Calculations on a surface Ti atom (bonded to 5 O, and to O of the adsorbate; 0.8 Å below the adsorbate-free surface's top heavy atom) beside intact adsorbed CoCp(CO)2 on pristine (101) facet of anatase TiO₂ (coverage 0.86 per nm²) with HSE06 ΔSCF on r2SCAN+rVV10 geometries (remark: its lab check passed, but had no case like this; its calibration, in a metal, may not carry over; less sure, as electrons probably drifted into a level that the hole pulls down; less sure for a transition metal in a compound) yield a Ti 2p3/2 core ionization energy (relative to the vacuum level of the surface with no adsorbate, calibrated using one experimental peak) of 463.44 eV. Calculations on a surface Ti atom (bonded to 5 N, and to O of the adsorbate; 0.1 Å above the adsorbate-free surface's top heavy atom; one of 2 alike) beside intact adsorbed SO2 on bare (100) face of TiN (coverage 0.86 per nm²) with RPBE ΔSCF on r2SCAN+rVV10 geometries (remark: its lab check passed, but had no case like this; its calibration, in a metal, may not carry over) yield a Ti 2p3/2 BE (vs. E_F, one-point calibration to experiment) of 455.27 eV. Calculations on a Ti atom (in C9H21O3Ti; bonded to 3 O, and to 3 O of the surface) of the adsorbed product of the step O-H* + Ti(OiPr)4 → O-Ti(OiPr)3* + iPrOH on chlorinated α-phase Al₂O₃(0001) bearing 5.1 terminal chlorine (Cl) and 5.1 bridging OH groups per nm² (coverage 0.73 per nm²) with r2SCAN ΔSCF on r2SCAN+rVV10 geometries (remark: its lab check passed, but had no case like this; its calibration, in a metal, may not carry over; the product may have lower forms; less sure, as electrons probably drifted into a level that the hole pulls down; less sure for a transition metal in a compound) yield a Ti 2p3/2 core ionization energy (relative to the vacuum level of the surface with no adsorbate, calibrated using one experimental peak) of 464.78 eV. With HSE06 ΔSCF on r2SCAN+rVV10 geometries, we obtain for a Ti atom (in Cl3Ti; bonded to 3 Cl, and to 2 O of the surface) of the adsorbed product of the step O-H* + TiCl4 → O-TiCl3* + HCl on surface-hydroxylated m-ZrO₂(1̄11) (4.5 OH_br/nm²) (coverage 0.75 per nm²) (remark: its lab check passed, but had no case like this; its calibration, in a metal, may not carry over; the product may have lower forms; less sure, as electrons probably drifted into a level that the hole pulls down; less sure for a transition metal in a compound) a Ti 2p3/2 core ionization energy (relative to the vacuum level of the surface with no adsorbate, calibrated using one experimental peak) of 462.19 eV.